DFT results

Formula & Symmetry & System & Functional & Remark & Result & measured \\
\hline
InGa2AlO6 & Pna21 & - & r2SCAN+rVV10, averaged at 300 K & - & mean hole effective mass mh* 15.32 m0 & - \\
PdZr8P4Se8 & R3m & - & DFT-r2SCAN & - & average volume per atom 22.2 Å3/atom & - \\
Y2Si2Sb & R-3m & - & DFT-r2SCAN & - & magnetic moment 0.00 Bohr magnetons per atom & - \\
GdHfTaO6 & P21/c & - & DFT-HSE06 & - & computed band gap Eg 5.98 eV & - \\
Ag12Te & P4/nmm & - & r2SCAN+rVV10 & - & average volume per atom 18.5 Å3/atom & - \\
Ba2GaGeN & P21/m & (100) surface & r2SCAN+rVV10 & - & surface energy γ 0.52 J m⁻² & - \\
Si9C9F & P-3m1 & (0001) surface plane & r2SCAN+rVV10 & - & E_vac − E_CBM (semilocal DFT) 6.52 eV; semilocal ionisation potential IP = E_vac − EV 8.16 eV & - \\
Sc2VO5 & P21/m & - & r2SCAN+U & - & shear modulus μ 61 GPa; Young's modulus (Y) 162 GPa & - \\
ZrGeO4 & I41/a & - & DFT-HSE06 & - & computed band gap Eg 5.78 eV & - \\
RbPb2BiSe4 & R3m & - & HSE06 with spin-orbit coupling & - & computed band gap Eg 0.37 eV & - \\
FeCo2Zn & Fm-3m & - & DFT-r2SCAN & - & magnetic moment 1.39 Bohr magnetons per atom & - \\
FeNi2 & Immm & - & DFT-r2SCAN & - & density ρ 8.76 g/cm^3; ΔE vs. competing phases 37 meV/atom; E_coh per atom 4.74 eV/atom; DOS(EF) 0.63 per eV per atom & FeNi2 (awaruite, Pm-3m): density 8.1 g/cm³ (natural mineral, specific gravity, minor Co, S and SiO2) \\
Pb2CoTaO6 & Fm-3m & - & DD-r2SCANH with spin-orbit coupling & - & computed band gap Eg 2.97 eV & - \\
Na4P2Se6 & C2/m & - & r2SCAN+rVV10 & - & formation energy -0.84 eV/atom & - \\
RbNaAl2Si2 & Pmma & - & DFT-r2SCAN & - & shear modulus μ 15 GPa; Young's modulus (Y) 37 GPa & - \\
Sr4PtO6 & R-3c & - & DFT-PBEsol & - & magnetic moment 0.00 Bohr magnetons per atom & - \\
PbNiO2 & Imma & - & DFT-r2SCAN & - & magnetic moment 0.00 Bohr magnetons per atom & - \\
hashemite (BaCrO4) & - & (210) surface plane, non-spin-polarized & r2SCAN+U & - & ionization potential 7.42 eV & - \\
Ag3Al2V3O12 & Ia-3d & - & r2SCAN+rVV10 & - & average volume per atom 11.4 Å3/atom & - \\
NaLi5BeTe4 & C2/c & - & optB86b-vdW & - & formation energy -0.85 eV/atom & - \\
NaAc5Se8 & I-4 & - & r2SCAN+rVV10 & - & bulk elastic modulus 58 GPa & - \\
KNbN2 & P41212 & - & DFT-r2SCAN & - & average volume per atom 18.6 Å3/atom & - \\
LiAgAu2Ti2O6 & C2 & - & DFT-r2SCAN & - & magnetic moment 0.00 Bohr magnetons per atom & - \\
Cu2CdGe4S10 & I-42d & (107) surface plane & DFT-r2SCAN & perhaps lowered by a distortion & surface energy γ 0.56 J m⁻² & - \\